Calculated properties

- V4W4Sn (Imm2, #44), at 2 gigapascals: r2SCAN meta-GGA longest distance from Sn to its first shell of neighbours 3.266 Å, change in volume -0.887 %
- HfSn3O8 (P2, #3), at 6 gigapascals: r2SCAN meta-GGA longest distance from Sn to its first shell of neighbours 2.104 Å, change in volume -2.834 %